DFT results

Eu-doped polar orthorhombic HfO₂ (Pca2₁) with Eu on 12.5% of cation sites and charge-compensating vacancies on 3.12% of O sites, stress-free, Hf₂₈Eu₄O₆₂ SQS supercell, one configuration | r²SCAN+rVV10 | mean Bader charge on Eu atoms: 2.21 e | mean Bader charge on Hf atoms: 2.72 e | mean Bader charge on O atoms: -1.37 e